Simulation summary

[r2SCAN with independent particles and HSE06's gap] tetragonal zirconium oxide sulfide (P4/nmm), gap: HSE06, wavelength: 589, thickness: 500: spread of the onset of absorption between polarisations = 0.35 eV, absorption coefficient at 589 nm = 0.51 per μm, limiting solar efficiency of a film 500 nm thick = 13.9 %, electronic permittivity by independent particles = 8.67
[r2SCAN+rVV10 with independent particles and HSE06's gap] Cu2MgSiSe4 (Pmn21), gap: HSE06, wavelength: 589, thickness: 500: spread of the onset of absorption between polarisations = 0.19 eV, absorption coefficient at 589 nm = 0.00 per μm, limiting solar efficiency of a film 500 nm thick = 15.4 %, electronic permittivity by independent particles = 6.59
[r2SCAN with independent particles and HSE06's gap] CaGaO(BO3) (Ccc2), gap: HSE06, wavelength: 589, thickness: 500: spread of the onset of absorption between polarisations = 0.21 eV, absorption coefficient at 589 nm = 0.00 per μm, limiting solar efficiency of a film 500 nm thick = 0.0 %, electronic permittivity by independent particles = 2.64, Abbe number = 58.0
[r2SCAN+rVV10 with independent particles and HSE06's gap] Ba2CdTe3 (Pnma), gap: HSE06, wavelength: 589, thickness: 500: spread of the onset of absorption between polarisations = 0.16 eV, absorption coefficient at 589 nm = 0.00 per μm, limiting solar efficiency of a film 500 nm thick = 13.5 %, electronic permittivity by independent particles = 6.54
[r2SCAN with independent particles and HSE06's gap] ScSbTe3 (R3m), gap: HSE06, wavelength: 589, thickness: 500: spread of the onset of absorption between polarisations = 0.00 eV, absorption coefficient at 589 nm = 47.49 per μm, limiting solar efficiency of a film 500 nm thick = 28.4 %, electronic permittivity by independent particles = 17.99
[r2SCAN with independent particles and HSE06's gap] CsSrP (P4/nmm), gap: HSE06, wavelength: 589, thickness: 500: spread of the onset of absorption between polarisations = 0.44 eV, absorption coefficient at 589 nm = 0.74 per μm, limiting solar efficiency of a film 500 nm thick = 16.5 %, electronic permittivity by independent particles = 5.54
[r2SCAN+U with independent particles and HSE06's gap] hexagonal cesium manganese trifluoride, gap: HSE06, wavelength: 589, thickness: 500: spread of the onset of absorption between polarisations = 0.09 eV, absorption coefficient at 589 nm = 0.00 per μm, limiting solar efficiency of a film 500 nm thick = 0.0 %, electronic permittivity by independent particles = 2.42, Abbe number = 73.7
[r2SCAN+rVV10 with independent particles and HSE06's gap] ordered In1.5Al0.5O3 (R-3), gap: HSE06, wavelength: 589, thickness: 500: spread of the onset of absorption between polarisations = 0.11 eV, absorption coefficient at 589 nm = 0.00 per μm, limiting solar efficiency of a film 500 nm thick = 0.2 %, electronic permittivity by independent particles = 3.71, Abbe number = 30.9
[r2SCAN with independent particles and HSE06's gap] Sr3Ga2N4 (Pnna), gap: HSE06, wavelength: 589, thickness: 500: spread of the onset of absorption between polarisations = 0.31 eV, absorption coefficient at 589 nm = 0.00 per μm, limiting solar efficiency of a film 500 nm thick = 5.6 %, electronic permittivity by independent particles = 5.27, Abbe number = 13.4
[r2SCAN with independent particles and HSE06's gap] ZnAs (Pbca), gap: HSE06, wavelength: 589, thickness: 500: spread of the onset of absorption between polarisations = 0.24 eV, absorption coefficient at 589 nm = 14.04 per μm, limiting solar efficiency of a film 500 nm thick = 18.2 %, electronic permittivity by independent particles = 14.91
[r2SCAN with independent particles and HSE06's gap] MgSb2O6 (P42/mnm), gap: HSE06, wavelength: 589, thickness: 500: spread of the onset of absorption between polarisations = 0.88 eV, absorption coefficient at 589 nm = 0.00 per μm, limiting solar efficiency of a film 500 nm thick = 0.1 %, electronic permittivity by independent particles = 3.54, Abbe number = 38.7
[r2SCAN with independent particles and HSE06's gap] alpha-BaZn2P2, gap: HSE06, wavelength: 589, thickness: 500: spread of the onset of absorption between polarisations = 0.17 eV, absorption coefficient at 589 nm = 3.72 per μm, limiting solar efficiency of a film 500 nm thick = 13.9 %, electronic permittivity by independent particles = 10.49